crystal & space group & case & functional & shortest Sb–Te bond length, q = +3 [Å] & Sb off-site displacement, q = +3 [Å] & shortest Sb–Mg bond length, q = +2 [Å] & Sb off-site displacement, q = +2 [Å] \\
\hline
cubic CdMg₃Te₄ & P4̄3m & Sb-on-Te substitution, atomically ordered alloy & r2SCAN+rVV10 & 2.90 & 1.57 & 2.87 & 1.08 \\